Simulation summary

Q: What does rev-vdW-DF2 give for Li$_2$AgIn (space group F$\bar{4}$3m, #216)?
A: The second-order elastic constant C$_{44}$ is 37.11 GPa and the isotropic Poisson ratio (VRH) is 0.319.

Task: estimate the PET-OMAD-S (machine-learned potential) result for PbSnSTe (space group R3m).
Answer: second-order elastic constant C$_{44}$ 41.70 GPa, isotropic Poisson ratio (VRH) 0.289, longitudinal sound speed in the polycrystalline material 3.287 km s⁻¹, isotropic aggregate V$_S$ 1.792 km s⁻¹ and Debye temperature (elastic) 195.3 K

Q: What does Stillinger-Weber (force field) give for ordered CdS$_{0.75}$Se$_{0.25}$ (space group P3m1, #156)?
A: The second-order elastic constant C$_{44}$ is 36.02 GPa, the isotropic Poisson ratio (VRH) is 0.232, the longitudinal sound speed in the polycrystalline material is 4.667 km s⁻¹, the isotropic aggregate V$_S$ is 2.759 km s⁻¹ and the Debye temperature (elastic) is 309.0 K.

Task: estimate the SevenNet-0 (machine-learned potential) result for In$_4$PAsSb$_2$ (space group R3m, #160).
Answer: second-order elastic constant C$_{44}$ 11.33 GPa, isotropic Poisson ratio (VRH) 0.356, empirical-model Hv 1.870 GPa, longitudinal sound speed in the polycrystalline material 3.261 km s⁻¹, isotropic aggregate V$_S$ 1.541 km s⁻¹ and Debye temperature (elastic) 162.3 K

Q: What does PET-OMat-S (machine-learned potential) give for AuAgSn2 (space group P3m1)?
A: The second-order elastic constant C$_{44}$ is 19.67 GPa and the isotropic Poisson ratio (VRH) is 0.407.

Task: estimate the EAM (force field) result for PtPdNi$_2$ (space group R3m, #160).
Answer: second-order elastic constant C$_{44}$ 52.81 GPa, isotropic Poisson ratio (VRH) 0.359, longitudinal sound speed in the polycrystalline material 4.445 km s⁻¹, isotropic aggregate V$_S$ 2.084 km s⁻¹ and Debye temperature (elastic) 297.1 K

Q: What does SevenNet-l3i5 (machine-learned potential) give for MgCd$_2$Zn$_3$O$_6$ (space group R3, #146)?
A: The second-order elastic constant C$_{44}$ is 27.64 GPa.

Q: What does PET-OMat-S (machine-learned potential) give for W$_4$Ti (space group R$\bar{3}$m, #166)?
A: The second-order elastic constant C$_{44}$ is 92.82 GPa.

Q: What does PET-OMat-S (machine-learned potential) give for HfSiN$_2$ (space group P4/mmm, #123)?
A: The second-order elastic constant C$_{44}$ is 23.15 GPa and the isotropic Poisson ratio (VRH) is 0.347.

Q: What does LDA give for 1T-SnSe2 (space group P-3m1)?
A: The second-order elastic constant C$_{44}$ is 12.58 GPa and the isotropic Poisson ratio (VRH) is 0.289.

Task: estimate the MACE-MPA-0 (machine-learned potential) result for Rb$_2$KNbO$_8$ (space group I$\bar{4}$2m, #121).
Answer: second-order elastic constant C$_{44}$ 14.34 GPa, isotropic Poisson ratio (VRH) 0.315, longitudinal sound speed in the polycrystalline material 4.107 km s⁻¹, isotropic aggregate V$_S$ 2.134 km s⁻¹ and Debye temperature (elastic) 274.8 K

Task: estimate the r2SCAN result for AuAlGa (space group F$\bar{4}$3m, #216).
Answer: second-order elastic constant C$_{44}$ 42.87 GPa, isotropic Poisson ratio (VRH) 0.371, longitudinal sound speed in the polycrystalline material 4.113 km s⁻¹, isotropic aggregate V$_S$ 1.859 km s⁻¹ and Debye temperature (elastic) 237.0 K